When B2BaO5Sr (space group P1) is calculated with SG4, the average ε∞ is 2.961 and the directionally averaged long-wavelength refractive index is 1.721.
We ran N12 on AuSn intermetallic (space group P-6m2) (on the lattice of AuAl) and found that its softest optical mode frequency at q = 0 (negative if unstable) is 176.5 cm-1.
When MgTiIrAl intermetallic (space group F-43m) is calculated with r2SCAN, the unit cell dimension a is 6.214 angstrom, the density is 8.066 g cm⁻³ and the mean nearest-neighbour (NN) spacing is 2.691 angstrom.
We ran PBEsol+SOC on zirconium iron oxide (ZrFe5O3) (space group P31m) and found that its total magnetic moment per atom is 1.57 μ_B/atom.